## Hf₂TiN₃ (10-10) surface (P-3m1, #164), 10.8-Å-thick slab
PBEsol results
average nearest-neighbour interatomic distance: 2.100 Å
film thickness t from the outermost nuclear positions: 9.696 Å
minimum interatomic distance: 1.913 Å

## ZrTiInN (11-20) surface (P-6m2, #187), 6.4-Å-thick slab
PBE results
average nearest-neighbour interatomic distance: 2.283 Å
film thickness t from the outermost nuclear positions: 4.865 Å
minimum interatomic distance: 1.937 Å

## VCrP₂Se₈ (C2, #5), isolated sheet, 1 ML
r2SCAN+rVV10 results
average nearest-neighbour interatomic distance: 2.262 Å
z_max − z_min of the atomic positions: 3.975 Å
a: 7.670 Å
lattice parameter b: 11.48 Å

## Heusler Ru₂FeSn (110) surface, 4.3-Å-thick slab
PBEsol results
average nearest-neighbour interatomic distance: 2.514 Å
film thickness t from the outermost nuclear positions: 2.936 Å
minimum interatomic distance: 2.438 Å

## rocksalt ZrN (001) surface (Fm-3m, #225), 13.8-Å-thick slab
PBE results
average nearest-neighbour interatomic distance: 2.236 Å
film thickness t from the outermost nuclear positions: 11.56 Å
minimum interatomic distance: 2.138 Å

## layered LiMoO₂ (11-20) surface (R-3m, #166), 5.5-Å-thick slab
PBEsol results
average nearest-neighbour interatomic distance: 1.957 Å
film thickness t from the outermost nuclear positions: 4.194 Å
minimum interatomic distance: 1.896 Å

## MnP-type PdGe (001) surface (Pnma, #62), 9.5-Å-thick slab
PBE results
average nearest-neighbour interatomic distance: 2.519 Å
film thickness t from the outermost nuclear positions: 8.483 Å
minimum interatomic distance: 2.491 Å

## Mn₃Pd₂Au (010) surface (Cmmm, #65), 18.1-Å-thick slab
PBEsol results
average nearest-neighbour interatomic distance: 2.682 Å
film thickness t from the outermost nuclear positions: 16.38 Å
minimum interatomic distance: 2.633 Å

## FeB-type TiSi (001) surface, 10.0-Å-thick slab
PBE results
average nearest-neighbour interatomic distance: 2.468 Å
film thickness t from the outermost nuclear positions: 9.195 Å
minimum interatomic distance: 2.381 Å

## CdZn₂O₃ (010) surface (Imm2, #44), 10.2-Å-thick slab
PBE results
average nearest-neighbour interatomic distance: 1.984 Å
film thickness t from the outermost nuclear positions: 8.715 Å
minimum interatomic distance: 1.880 Å

## SnSSe (110) surface (Imma, #74), 5.3-Å-thick slab
r2SCAN results
average nearest-neighbour interatomic distance: 2.521 Å
film thickness t from the outermost nuclear positions: 3.255 Å
minimum interatomic distance: 2.468 Å

## CuInSeS (010) surface (Cc, #9), 4.0-Å-thick slab
r2SCAN results
average nearest-neighbour interatomic distance: 2.339 Å
film thickness t from the outermost nuclear positions: 2.422 Å
minimum interatomic distance: 2.197 Å

## AlBNAs (010) surface (Cm, #8), 6.6-Å-thick slab
PBEsol results
average nearest-neighbour interatomic distance: 1.665 Å
film thickness t from the outermost nuclear positions: 6.672 Å
minimum interatomic distance: 1.354 Å

## HfZrCN (11-20) surface (R3m, #160), 9.7-Å-thick slab
PBEsol results
average nearest-neighbour interatomic distance: 2.191 Å
film thickness t from the outermost nuclear positions: 8.074 Å
minimum interatomic distance: 2.116 Å

## ordered Ga₀.₈Al₀.₂As (11-20) surface (Cm, #8), 4.0-Å-thick slab
r2SCAN results
average nearest-neighbour interatomic distance: 2.389 Å
film thickness t from the outermost nuclear positions: 2.492 Å
minimum interatomic distance: 2.386 Å

## rocksalt AgCl (001) surface, 5.4-Å-thick slab
r2SCAN results
average nearest-neighbour interatomic distance: 2.710 Å
film thickness t from the outermost nuclear positions: 3.037 Å
minimum interatomic distance: 2.710 Å

## ordered CuIn₀.₅Al₀.₅O₂ (010) surface (C2/m, #12), 4.6-Å-thick slab
PBE results
average nearest-neighbour interatomic distance: 1.872 Å
film thickness t from the outermost nuclear positions: 3.316 Å
minimum interatomic distance: 1.772 Å

## Ta₂O₅ (010) surface (Cmmm, #65), 19.5-Å-thick slab
PBEsol results
average nearest-neighbour interatomic distance: 1.930 Å
film thickness t from the outermost nuclear positions: 17.52 Å
minimum interatomic distance: 1.880 Å

## CaMgSi, (11-20) film, about 9 Å thick (on the ordered crystal's own axes), with Cd for the outermost Mg
PBEsol results
average nearest-neighbour interatomic distance: 2.798 Å
z_max − z_min of the atomic positions: 7.630 Å
substituent–host NN distance in the slab: 2.679 Å

## Al₂AsBi (11-20) surface (R3m, #160), 4.2-Å-thick slab
LDA results
average nearest-neighbour interatomic distance: 2.471 Å
film thickness t from the outermost nuclear positions: 3.087 Å
minimum interatomic distance: 2.390 Å

## rock-salt TiN (Fm-3m), (001) surface, 10.4 Å film
LDA results
average nearest-neighbour interatomic distance: 2.045 Å
film thickness t from the outermost nuclear positions: 8.463 Å
minimum interatomic distance: 1.978 Å

## ZrTi₂ (10-10) surface (P6/mmm, #191), 8.1-Å-thick slab
PBEsol results
average nearest-neighbour interatomic distance: 2.707 Å
film thickness t from the outermost nuclear positions: 6.524 Å
minimum interatomic distance: 2.573 Å

## PtSeTe (P3m1), (11-20) surface, 3.9 Å film
PBEsol results
average nearest-neighbour interatomic distance: 2.502 Å
film thickness t from the outermost nuclear positions: 2.705 Å
minimum interatomic distance: 2.497 Å

## ordered W₀.₂₅Mo₀.₇₅ (0001) surface (R-3m, #166), 5.5-Å-thick slab
PBE results
average nearest-neighbour interatomic distance: 2.535 Å
film thickness t from the outermost nuclear positions: 3.970 Å
minimum interatomic distance: 2.516 Å